HSE06 gives the (001) face of paracostibite cobalt sulfoantimonide (S termination above Co, from the bulk band edges) an ionization energy of 5.59 eV.

r2SCAN gives the (105) face of In2Ba3O5F2 in No. 139 (half a plane of BaIn2O2 termination above Ba, from the bulk band edges) a CBM depth below vacuum of 0.98 eV.

PBE0 gives Hf on La's site next to interstitial O in hexagonal La2O3 in P-3m1 a (+1/+2) CTL above the VBM of 0.91 eV and a (−1/+1) CTL above the VBM of 2.29 eV.

r2SCAN predicts that the (001) face of AlPt2Ti2Sb in No. 122 (Ti2AlSb termination above 2 Pt, from the bulk band edges) has a CBM depth below vacuum of 3.57 eV.

r2SCAN gives a small electron polaron in W2Zn2SrBa3O12 in No. 160 an E_trap of 0.46 eV, an energy level below the conduction band minimum of 1.37 eV and a lattice deformation energy of 0.91 eV.

r2SCAN gives the (10-11) surface of Mg2SeS in R-3m (ending in half a plane of S over Mg, from the bulk band edges) a CBM depth below vacuum of 3.41 eV.

r2SCAN+rVV10 with HSE06 band edges gives a magnesium substitutional on indium (Mg(In)) in In2Zn3Se6 in No. 146 (crystallographic site 3a located at 0, 0, 0.16) (remark: further charges may be stable) a ZPL (e⁻ capture at q = 0) of 1.47 eV, a relaxation energy for electron capture in charge state 0 of 0.45 eV, an average phonon energy for electron capture in charge state 0 of 17 meV, a lower-bound Huang-Rhys factor for capture of an electron by the defect with charge 0 of 26.3, a classical CC-diagram barrier to nonradiative electron trapping by a defect of charge 0 of 0.59 eV and a peak emission energy Eem for electron capture at charge 0 (if radiative) of 1.03 eV.

HSE06 predicts that the (001) face of BaGeSiS4 in No. 11 (2 S termination above BaGeSi, from the bulk band edges) has an ionization energy of 6.04 eV.

HSE06 gives the manganese–boron complex (Mn(i)–B(Si)) in elemental silicon-I a magnetic moment (q = +1) of 5 μB and a magnetic moment (q = 0) of 4 μB.

r2SCAN gives a disordered solid solution of Hf(Si0.25Ge0.75)2 in No. 63 a ΔHf of -0.49 eV per atom.

r2SCAN gives SrBiO3 in P21/c a nearest-neighbour bond length d(Bi–O) of 2.12 angstrom and a nearest-neighbour bond length d(Sr–O) of 2.50 angstrom.

r2SCAN+rVV10 gives the (11-20) face of ordered MgTe0.25Se0.75 in No. 160 (Mg4TeSe3 termination above Mg4TeSe3) an outward displacement of the outermost Te atoms relative to the slab centre of 0.57 angstrom and an outward displacement of the outermost Se atoms relative to the slab centre of 0.00 angstrom.

r2SCAN+rVV10 with HSE06 band edges gives a lanthanum vacancy (V(La)) in Bi3LaTe6 in No. 11 (remark: further charges may be stable) a ZPL (e⁻ capture at q = -1) of 0.63 eV, a relaxation energy for electron capture in charge state -1 of 0.56 eV, an average phonon energy for electron capture in charge state -1 of 11 meV, a lower-bound Huang-Rhys factor for capture of an electron by the defect with charge -1 of 50.0 and a classical CC-diagram barrier to nonradiative electron trapping by a defect of charge -1 of 0.00 eV.

r2SCAN gives the (001) face of Ni4Nb5P4 in No. 87 (Ni4Nb5P4 termination above Ni4Nb5P4) an outward displacement of the outermost Nb atoms relative to the slab centre of -0.17 angstrom, an outward displacement of the outermost Ni atoms relative to the slab centre of -0.12 angstrom and an outward displacement of the outermost P atoms relative to the slab centre of 0.12 angstrom.

r2SCAN with HSE06 band edges gives O vacancy in Sr2PO3N in Pnma (site 8d at 0.23 0.53 0.33, in the growth that favours it most) (remark: further charges may be stable) a defect formation energy ΔHD,q (q = +2, EF = EV) of -2.20 eV, a defect formation energy ΔHD,q (q = +1, EF = EV) of -0.85 eV, a defect formation energy ΔHD,q (q = 0, EF = EV) of 0.91 eV, a defect formation energy ΔHD,q (q = -1, EF = EV) of 5.90 eV and a defect formation energy ΔHD,q (q = -2, EF = EV) of 10.26 eV.

HSE06 predicts that interstitial gallium (Ga(i)) diffusion in corundum aluminium oxide (+3 charge state) (remark: this method missed its lab check) has a three-dimensional diffusion barrier of 2.67 eV.

HSE06 gives a samarium substitutional on strontium (Sm(Sr)) in strontium magnesium tetrafluoride in No. 36 (remark: further charges may be stable; 4f levels left out) a (0/+1) CTL above the VBM of 8.45 eV and a (0/+1) CTL below the CBM of 0.68 eV.

r2SCAN gives the (0001) surface of Fe6Si in R-3m (ending in half a plane of Fe over Fe, Fe, Fe and Fe) a WF of 3.87 eV.

r2SCAN+U gives the (010) face of Mn3Sr4O10 in No. 64 (O termination above Sr and Mn) a mean in-plane tensile surface stress of 1.1 N/m.

r2SCAN+rVV10 with HSE06 band edges predicts that Te vacancy in KLaTe2 in R-3m (remark: further charges may be stable) has an unpaired-electron count n_unp at a net charge of +2 of 0.00 and an unpaired-electron count n_unp at a net charge of +1 of 1.

r2SCAN gives the (110) face of Zr8C2N3 in No. 12 (2 Zr termination above CN) a mean in-plane tensile surface stress of 2.3 N/m.

r2SCAN gives the (011) face of W2CuYbO8 in No. 13 (O (out of CuO) termination above half a plane of O, Cu (out of CuO) and W) a WF of 6.25 eV.

r2SCAN+rVV10 predicts that the (001) face of SrBaSiS4 in No. 11 (Ba termination above S) has an occupied surface-state level above the bulk VBM of 0.12 eV and a mean in-plane tensile surface stress of 0.4 N/m.

r2SCAN with HSE06 band edges predicts that a silicon substitutional on vanadium (Si(V)) in VZn2N3 in No. 36 (remark: further charges may be stable) has an unpaired-electron count n_unp at a net charge of 0 of 1 and an unpaired-electron count n_unp at a net charge of -1 of 0.00.

r2SCAN+rVV10 with HSE06 band edges gives a lithium vacancy (V(Li)) in CuLi2NaBr4 in No. 121 (in equilibrium with the competing phases the host would decompose into) (remark: further charges may be stable) a formation energy ΔEf with the Fermi level at the center of the bandgap of -0.43 eV.

HSE06 gives the (10-1) face of double perovskite SmSr2SbO6 (O termination above O and O, from the bulk band edges) (remark: 4f levels left out) an ionization energy of 6.83 eV.

r2SCAN predicts that the (010) face of Al4Ba7Ge9 in No. 42 (Al termination above BaGe3) has a WF of 3.59 eV.

r2SCAN gives the (010) face of monoclinic indium orthotantalate (2 O termination above In, from the bulk band edges) a CBM depth below vacuum of 2.99 eV.

HSE06 gives the (100) face of ethylenediammonium tetrachlorocadmate in No. 14 (H termination above 2 H, from the bulk band edges) an ionization energy of 6.88 eV.

r2SCAN gives the (011) face of strontium metasilicate in No. 2 (O termination above Sr) an occupied surface-state level above the bulk VBM of 0.64 eV, an empty surface state depth below EC of 0.15 eV and a mean in-plane tensile surface stress of 0.5 N/m.

HSE06 predicts that an oxygen vacancy (V(O)) in PdBaTeO6 in No. 149 has a (−2/−1) CTL above the VBM of 3.11 eV and a (−2/−1) CTL below the CBM of 0.21 eV.

r2SCAN+rVV10 with HSE06 band edges predicts that an indium vacancy (V(In)) in InGeSe in No. 166 (growth conditions giving the lowest defect formation energy) (remark: further charges may be stable) has a defect formation energy ΔHD,q (q = 0, EF = EV) of 2.38 eV, a defect formation energy ΔHD,q (q = -1, EF = EV) of 2.40 eV, a defect formation energy ΔHD,q (q = -2, EF = EV) of 3.30 eV and a defect formation energy ΔHD,q (q = -3, EF = EV) of 4.11 eV.